We ran HSE on a (10$\bar{1}$0)-oriented surface of Ti$_2$FeAl$_3$ [P6$_3$/mmc] (13.1 Å film) and found that its density of electronic states g(E) within roughly 0.2 eV on either side of the Fermi level is 0.283 states/eV per atom, its spin polarisation in the vicinity of the Fermi level is 22.47 % and its largest atomic spin magnetic moment is 2.721 Bohr magnetons.